PET-MAD-S 1.6 (machine-learned potential) predicts that WCu6Al5 (space group Cmmm) has a volume of 13.2 Å³ per atom. WC predicts that Pb2CdSnS4 (space group P4mm, tetragonal) (biaxially strained by +1% in the (001) plane) has a volume of 24.4 Å³ per atom. v2-sregTM predicts that Sc2MnCuAl4 (space group Amm2, orthorhombic) has a magnetic moment of 0.26 μB per atom. DFT-LDA gives NaCrTe2 (space group P-3m1, trigonal) a shear modulus (Hill average) of 25.10 GPa, a Young's modulus (Hill average) of 63.40 GPa, an elastic constant C11 of 88.11 GPa, an elastic constant C12 of 29.44 GPa, an elastic constant C13 of 27.86 GPa and an elastic constant C33 of 61.29 GPa.